Calculated properties

r²SCAN+U run on Mn2OF3 (Pnma) finished: largest local spin moment inside an integration sphere = 4.17 μB, average spin splitting within 1 eV below the valence band maximum = 0.002 eV, mean spin-splitting energy over the first 1 eV of the unoccupied bands = 0.002 eV, ΔE (lowest non-altermagnetic order minus lowest altermagnetic order) = 2.5 meV per magnetic atom
r2SCAN run on Fe2CoSi (P4mm) finished: largest local spin moment inside an integration sphere = 3.00 μB
r²SCAN+rVV10 run on CsGdZnTe3 (Cmcm) finished: largest local spin moment inside an integration sphere = 7.02 μB, ΔE (lowest non-altermagnetic order minus lowest altermagnetic order) = -1.0 meV per magnetic atom
r2SCAN run on ZrTi3Sb2 (Pmc21) finished: largest local spin moment inside an integration sphere = 0.82 μB, average spin splitting within 1 eV below the valence band maximum = 0.026 eV, mean spin-splitting energy over the first 1 eV of the unoccupied bands = 0.024 eV
r2SCAN run on Co2Pd6Cu (P-6m2) finished: largest local spin moment inside an integration sphere = 2.26 μB, average spin splitting within 1 eV below the valence band maximum = 0.005 eV, mean spin-splitting energy over the first 1 eV of the unoccupied bands = 0.004 eV, largest transport spin polarization = 0.0 %, ΔE (lowest non-altermagnetic order minus lowest altermagnetic order) = -2.0 meV per magnetic atom
r²SCAN+rVV10 run on Rb3La3PaSe8 (R-3m) finished: largest local spin moment inside an integration sphere = 0.97 μB
r2SCAN run on GdBN2 (R-3c) finished: largest local spin moment inside an integration sphere = 6.90 μB, average spin splitting within 1 eV below the valence band maximum = 0.022 eV, mean spin-splitting energy over the first 1 eV of the unoccupied bands = 0.021 eV
r²SCAN+rVV10 run on YCo (R-3m) finished: largest local spin moment inside an integration sphere = 1.60 μB
r2SCAN run on La2CrO2Se2 (P-1) finished: largest local spin moment inside an integration sphere = 2.99 μB
r2SCAN run on Co2ZnAl (P4/mmm) finished: largest local spin moment inside an integration sphere = 1.09 μB, ΔE (lowest non-altermagnetic order minus lowest altermagnetic order) = -5.6 meV per magnetic atom
r²SCAN+U run on MgV4O8 (C2) finished: largest local spin moment inside an integration sphere = 1.39 μB, ΔE (lowest non-altermagnetic order minus lowest altermagnetic order) = -19 meV per magnetic atom
r²SCAN+U+rVV10 run on K2VCl4F2 (C2/m) finished: largest local spin moment inside an integration sphere = 0.74 μB
r²SCAN+rVV10 run on manganese bismuth selenide (C2/m) finished: largest local spin moment inside an integration sphere = 4.39 μB
r²SCAN+U+rVV10 run on CsMnBr2Cl (P4/mmm) finished: largest local spin moment inside an integration sphere = 4.46 μB
r²SCAN+U run on ZnNi2F6 (P42/mnm) finished: largest local spin moment inside an integration sphere = 1.75 μB, ΔE (lowest non-altermagnetic order minus lowest altermagnetic order) = -0.9 meV per magnetic atom
r2SCAN run on VAu5 (Cmmm) finished: largest local spin moment inside an integration sphere = 2.54 μB